Calculated properties

Cr(110) on CaWO4(001) (scheelite structure) was studied in r²SCAN+rVV10 with HSE06 band edges, where its barrier height Φ_Bn equals 1.15 eV.

Gd₃GaO₆(110) (Cmc2₁) on top of GeO₂(10-10) (P3₁21) was studied in r²SCAN+rVV10, where its minimum distance across the interface d_min equals 1.72 angstrom.

the Cu(111)–Nb₂O₅(110) (B-type pentoxide structure) interface was studied in r²SCAN+rVV10, where its equilibrium interfacial distance d_0 equals 1.94 angstrom.

Fm-3m HfN(100) on R3m BaTiO3(11-20) was studied in r²SCAN+rVV10 (remark: this method failed a lab check: work of separation), where its work of separation per unit area equals 1.88 J m-2.

P6/mmm LaGa2(0001) on P6/mmm NdGa2(0001), fit 4 was studied in r²SCAN+rVV10, where its work of separation per unit area equals 3.37 J m-2, its minimum distance across the interface d_min equals 3.26 angstrom and its interfacial contact potential equals 0.797 eV.

YMg(100) (Pm-3m) on top of Ca₃Ti₂O₇(100) (Cmc2₁) was studied in r²SCAN+rVV10 (remark: this method failed a lab check: work of separation), where its work of separation per unit area equals 2.28 J m-2.

the Pb(001)–Al-ended Ta₂AlC(0001) (211 MAX structure) interface was studied in r²SCAN+rVV10, where its interface separation energy equals 1.56 J m-2, its work of adhesion W_ad (at most 2γ_metal) equals 0.933 J m-2, its contact angle θ equals 0 degrees and its equilibrium interfacial distance d_0 equals 2.50 angstrom.

ZrRu(100) (Pm-3m) on top of WO₃(001) (P4/nmm) was studied in r²SCAN+rVV10, where its minimum distance across the interface d_min equals 2.02 angstrom and its interface dipole barrier equals -1.88 eV.

Within r²SCAN+rVV10, ZrS(001) (P4/nmm) on top of Ni(100) (Fm-3m) is found to have a work of separation per unit area of 2.68 J m-2, a minimum distance across the interface d_min of 2.27 angstrom and an interfacial contact potential of -1.55 eV.

Within r2SCAN, a Cu/amorphous ZrO₂ gate stack (remark: a learned potential made the glass) is found to have a work function Φ of the detached electrode of 4.33 eV and an unrelaxed W_ad of 1.18 J m-2.

Within r²SCAN+rVV10 with HSE06 band edges, the AlAs(100) (F-43m)/AgCl(100) (Fm-3m) heterojunction, fit 2 is found to have a hole barrier from AlAs into AgCl of 2.23 eV and an electron barrier from AgCl into AlAs of 1.85 eV.

Within a dielectric-dependent hybrid + spin-orbit coupling, the junction between β-(AlₓGa₁₋ₓ)₂O₃ (x = 0.375) and β-AlInₓGa₁₋ₓO₃ (x = 0.25), (−201) orientation, at the in-plane lattice constant of β-Al₀.₇₅Ga₁.₂₅O₃ is found to have an electron barrier from β-Al₀.₇₅Ga₁.₂₅O₃ into β-AlIn₀.₂₅Ga₀.₇₅O₃ of 0.00950 eV, a computed E_g(β-Al₀.₇₅Ga₁.₂₅O₃) of 5.95 eV and a computed E_g(β-AlIn₀.₂₅Ga₀.₇₅O₃) of 5.83 eV.

Within r²SCAN+rVV10, LuMg(100) (Pm-3m) on top of Cu₂ZnGeSe₄(001) (I-42m) is found to have a minimum distance across the interface d_min of 2.66 angstrom and an interface dipole barrier of -1.45 eV.

Within r²SCAN+rVV10, Hf₃AlN(021) (Cmcm) on top of BaS₃(100) (P-42₁m), fit 2 (remark: this method failed a lab check: work of separation) is found to have a work of separation per unit area of 3.73 J m-2.

Within r2SCAN, tetragonal TcCoIn (I4mm, No. 107) is found to have an incompressibility of 175 GPa.

rhombohedral Sr₃Ga₂O₆ (R3, No. 146) was studied in an estimate of the branch point (r²SCAN), where its charge neutrality level (CNL) measured from the top of the valence band equals 2.68 eV.

Within r²SCAN+rVV10, I4/mmm Sr2ZnN2(110) on Cmcm TlI(010) is found to have a work of separation per unit area of 0.646 J m-2, a minimum distance across the interface d_min of 2.54 angstrom and an interface dipole barrier of -0.874 eV.

the Cu₂CdSiTe₄(001) (I-42m)/InP(110) (F-43m) heterojunction was studied in r²SCAN+rVV10 with HSE06 band edges, where its hole barrier from Cu₂CdSiTe₄ into InP equals 0.751 eV and its electron barrier from InP into Cu₂CdSiTe₄ equals 0.509 eV.

the Co(0001)–LaAlO₃(10−14) (rhombohedral perovskite structure) interface was studied in r²SCAN+rVV10 with HSE06 band edges, where its barrier height Φ_Bn equals 1.49 eV.

Fm-3m Pt(100) on Fddd Sc2S3(111) was studied in r²SCAN+rVV10 with HSE06 band edges (remark: this method failed a lab check: a barrier's change between two metals on one substrate), where its barrier height Φ_Bn equals 0.489 eV and its barrier height Φ_Bp equals 1.44 eV.

Cu(100) (Fm-3m) on top of LaN(100) (Fm-3m) was studied in r²SCAN+rVV10 (remark: this method failed a lab check: work of separation), where its work of separation per unit area equals 1.59 J m-2.

Pm-3m SrTiO3(110) on Ia-3 Gd2O3(110) was studied in r²SCAN+rVV10, where its work of separation per unit area equals 1.30 J m-2, its minimum distance across the interface d_min equals 2.20 angstrom and its interface dipole barrier equals 1.89 eV.

Within r²SCAN+rVV10, NaAlF₄(010) (Cmcm) on top of In₂O₃(110) (Ia-3) is found to have a work of separation per unit area of 1.13 J m-2, a minimum distance across the interface d_min of 2.21 angstrom and an interface dipole barrier of -1.06 eV.

Within r²SCAN+rVV10, I-42d AgInSe2(101) on P42/mnm SnO2(110) is found to have a work of separation per unit area of 1.03 J m-2, a minimum distance across the interface d_min of 2.20 angstrom and an interface dipole barrier of -0.271 eV.